First-principles data

Calculations on a surface O atom (bonded to H and Hf, and to Si of the adsorbate; 0.2 Å above the adsorbate-free surface's top heavy atom) beside intact adsorbed SiH2 on hydroxylated monoclinic HfO2(-111), with 2.3 terminal OH and 2.3 bridging OH per nm² (coverage 0.76 per nm²) with PBEsol ΔSCF on r2SCAN+rVV10 geometries (remark: its lab check passed, but had no case like this) yield a core-level O 1s binding energy (from the vacuum level of the adsorbate-free surface, calibrated to one measured line) of 537.79 eV and a core-level O 1s binding-energy shift (relative to the substrate's own line) of 2.44 eV.

Calculations on a surface O atom (bonded to 2 Al, and to Al of the adsorbate; level with the adsorbate-free surface's top heavy atom; one of 2 alike) beside the adsorbed product of the step (O)2AlCl* + H2O → (O)2Al(OH)* + HCl (earlier: AlCl3 monomer binds at O-H and loses Cl as HCl, then the grafted group loses Cl as HCl to another O-H) on hydroxylated α-Al2O3(0001) slab carrying 15.3 bridging OH groups per square nanometer of surface (at a coverage of 0.73/nm²) with HSE06 ΔSCF on r2SCAN+rVV10 geometries (remark: its lab check passed, but had no case like this; the product may have lower forms) yield a core-level O 1s binding energy (from the vacuum level of the adsorbate-free surface, calibrated to one measured line) of 534.02 eV and a core-level O 1s binding-energy shift (relative to the substrate's own line) of -0.14 eV.

Calculations on an O atom (in O4Ru; bonded to Ru, and to Si of the surface) of reacted RuO4 (turned into CH3O4Ru (with CH3 from the slab, on Si)) on (101) face of alpha-cristobalite (SiO2) bearing 4.9 silicon-bonded CH3 groups per square nanometer (at a coverage of 0.61/nm²) with r2SCAN ΔSCF on r2SCAN+rVV10 geometries (remark: its lab check passed, but had no case like this; other products may be lower) yield a core-level O 1s binding energy (from the vacuum level of the adsorbate-free surface, calibrated to one measured line) of 536.52 eV, a core-level O 1s binding-energy shift (relative to the substrate's own line) of -0.30 eV, an initial-state part of the O 1s shift (relative to the substrate's own line) of 0.71 eV and a final-state (screening) part of the O 1s shift (relative to the substrate's own line) of -1.01 eV.

Calculations on a surface O atom (bonded to 2 Zr, and to Sn of the adsorbate; 0.1 Å above the adsorbate-free surface's top heavy atom) beside intact adsorbed Sn(NMe2)4 on clean monoclinic ZrO2(-111) surface (at a coverage of 0.75/nm²) with PBEsol ΔSCF on r2SCAN+rVV10 geometries (remark: its lab check passed, but had no case like this) yield a core-level O 1s binding energy (from the vacuum level of the adsorbate-free surface, calibrated to one measured line) of 534.67 eV and a core-level O 1s binding-energy shift (relative to the substrate's own line) of -0.67 eV.